We ran r²SCAN+rVV10 on Pt-site Fe (Fe_Pt) in Ti3Rh2Pt2 (#12) (1/8 substitution) and found that its substitution energy E_sub is 2.24 eV.

We ran vdW-DF2 on Te substituting for As (site 2 of 2) in Ga7P3As4 (R3) (1 in 8) (remark: doubtful: it includes the strain energy of another functional's geometry) and found that its substitution energy E_sub is 0.83 eV.

We ran PET-OMat-S (machine-learned potential) on Fe-site Mg (Mg_Fe) in isoferroplatinum (FePt3) (1/8 substitution) (remark: not the ground state) and found that its substitution energy E_sub is -1.58 eV.

We ran vdW-DF3-opt1 on Sc substituting for Sr (13-fold site) in Ba5Sr5Mg2 (C2/m) (1 in 15) (remark: doubtful: it includes the strain energy of another functional's geometry) and found that its substitution energy E_sub is 1.11 eV.

When Pt-site Pd (Pd_Pt) (4-fold site) in Ca2Pt3AlSi4 (#21) (1/9 substitution) is calculated with PET-OMat-S (machine-learned potential), the substitution energy E_sub is 0.36 eV.

When In-site Hg (Hg_In) in CoPdAu2In (#156) (1/6 substitution) is calculated with r²SCAN+rVV10, the substitution energy E_sub is 0.86 eV.

We ran HSE06 on Mn substituting for Ni in MgNiO2 (Pmmm) (1 in 8) and found that its substitution energy E_sub is -0.61 eV.

When Ge-site Sn (Sn_Ge) in germylpotassium (#6) (1/6 substitution) is calculated with r2SCAN, the substitution energy E_sub is 0.40 eV.

We ran OFR2 on In-site Zr (Zr_In) in hexagonal gadolinium indate (1/6 substitution) (remark: doubtful: it includes the strain energy of another functional's geometry) and found that its substitution energy E_sub is -3.92 eV.

We ran PET-OMat-S (machine-learned potential) on Ge-site Si (Si_Ge) in FeB-type zirconium monogermanide (1/16 substitution) and found that its substitution energy E_sub is -0.19 eV.

When Pb-site Nb (Nb_Pb) in plumbic oxide (#62) (1/8 substitution) is calculated with PBEsol, the substitution energy E_sub is -6.71 eV.

When Al-site Ga (Ga_Al) in ScCu4Al (#216) (1/4 substitution) is calculated with r²SCAN+D3(BJ)-ATM, the substitution energy E_sub is 0.12 eV.

We ran LDA on Ru substituting for Hf in Hf2Ge (I4/mcm) (1 in 16) (remark: doubtful: it includes the strain energy of another functional's geometry) and found that its substitution energy E_sub is 1.20 eV.

When Si substituting for As in Ag2ZnAsS4 (I-4) (1 in 4) is calculated with r²SCAN-L (remark: doubtful: it includes the strain energy of another functional's geometry), the substitution energy E_sub is -2.70 eV.

When Al-site Si (Si_Al) in antiperovskite Sm3AlC (1/8 substitution) is calculated with HSE06, the substitution energy E_sub is -0.63 eV.

We ran LDA on Te-site As (As_Te) (site 4 of 4) in Pb7SSe2Te4 (#1) (1/8 substitution) and found that its substitution energy E_sub is 0.98 eV.

When Sb-site Sn (Sn_Sb) (site 5 of 7) in In2Ga5Sb7 (#1) (1/14 substitution) is calculated with AM05 (remark: doubtful: it includes the strain energy of another functional's geometry), the substitution energy E_sub is 0.60 eV.

When Pt-site Co (Co_Pt) (next to 4 Al, 4 Ni and 4 Pt) in Pt4Ni3Al2 (#12) (1/16 substitution) is calculated with r²SCAN+rVV10 (remark: doubtful: the cells may be in different spin or electronic states, so their differences needn't come from the stated change), the substitution energy E_sub is 0.43 eV.

We ran PET-OMAD-S (machine-learned potential) on In substituting for Si (site 3 of 3) in Nb5Si3 (Fmmm) (1 in 12) and found that its substitution energy E_sub is 3.06 eV.

When Sb-site Sn (Sn_Sb) in Ag3SbTe4 (#31) (1/4 substitution) is calculated with HSE06 (remark: doubtful: it includes the strain energy of another functional's geometry), the substitution energy E_sub is -0.40 eV.

We ran HSE06 on Mo-site Nb (Nb_Mo) in Chevrel-phase Mo3S4 (1/12 substitution) (remark: doubtful: it includes the strain energy of another functional's geometry) and found that its substitution energy E_sub is -0.84 eV.

We ran LDA on S-site Bi (Bi_S) in tellurium disulfide (#5) (1/16 substitution) (remark: doubtful: it includes the strain energy of another functional's geometry) and found that its substitution energy E_sub is 0.36 eV.

When Sb-site Bi (Bi_Sb) in Sc4SbTe3 (#65) (1/4 substitution) is calculated with PBEsol, the substitution energy E_sub is 0.64 eV.

We ran r2SCAN on Co substituting for Ti in Ruddlesden–Popper Sr3Ti2O7 (I4/mmm) (1 in 4) and found that its substitution energy E_sub is 7.67 eV.

When As substituting for S (4-fold site) in Bi2OS2 (Cmme) (1 in 12) is calculated with LDA (remark: doubtful: it includes the strain energy of another functional's geometry), the substitution energy E_sub is 1.69 eV.

We ran PBEsol on Fe substituting for Cu in Ti5CuSb2 (C2/c) (1 in 4) and found that its substitution energy E_sub is -0.21 eV.

When Cd substituting for Ag (site 1 of 2) in Ag3Sn (I4/mmm) (1 in 24) is calculated with PBEsol, the substitution energy E_sub is 0.21 eV.

We ran r2SCAN on Zr-site Sc (Sc_Zr) (12-fold site) in Zr5Te4 (#87) (1/15 substitution) and found that its substitution energy E_sub is 0.22 eV.

We ran SevenNet-0 (machine-learned potential) on Cu-site Ag (Ag_Cu) in K5CuSb2 (#166) (1/4 substitution) and found that its substitution energy E_sub is -0.32 eV.

When Ti-site Hf (Hf_Ti) (14-fold site) in TiW (#139) (1/16 substitution) is calculated with r2SCAN, the substitution energy E_sub is 0.37 eV.

We ran MACE-MPA-0+D3(BJ) (machine-learned potential) on S substituting for As (3-fold site) in α-As2Te3 (C2/m) (1 in 12) and found that its substitution energy E_sub is 0.36 eV.

We ran vdW-DF-cx on Ni-site Co (Co_Ni) (14-fold site) in dinickel germanide (#194) (1/24 substitution) (remark: doubtful: it includes the strain energy of another functional's geometry) and found that its substitution energy E_sub is 0.24 eV.